Calculated properties

Q: What does PET-OMAD-S (machine-learned potential) give for TiNb$_2$V$_2$N$_5$ in P3m1?
A: The elastic stiffness coefficient c$_{44}$ is 182.3 GPa, the ν$_{VRH}$ is 0.219, the v$_L$ (polycrystal) is 8.936 km s⁻¹, the polycrystalline shear wave velocity is 5.361 km s⁻¹ and the Θ$_D$ (elastic) is 832.4 K.